DFT results

Task: estimate the r2SCAN result for Pt incorporated on the Cu sublattice (site 1 of 2) in Cu3AsS4 in I-42m, No. 121 (1/12 substitution).
Answer: lattice constant a 5.295 Å, lattice constant c 10.47 Å, mean distance from the doped site to its 4 nearest neighbours 2.321 Å and change in volume per atom 1.208 %